First-principles data

HSE06 ΔSCF on r²SCAN+rVV10 geometries gives a surface O atom (bonded to 3 La, and to Hf of the adsorbate; 1.0 Å below the adsorbate-free surface's top heavy atom) beside the adsorbed product of the step O-Hf(C5H5)(NMe2)2* + H2O → O-Hf(C5H5)(NMe2)(OH)* + HNMe2 (earlier: HfCp(NMe2)3 binds at O-H and loses NMe2 as HNMe2) on hydroxylated hexagonal La2O3(0001) (10.0 OH/nm²) (coverage = 0.83/nm2) (remark: its lab check passed, but had no case like this; one of several forms of this termination; the surface is metastable, as it has a lower form; the substrate's O line converged slowly; the product may have lower forms; a little less sure, as it converged slowly) an oxygen 1s core-electron binding energy shift (ΔCEBE) from the same level in the substrate of 0.58 eV.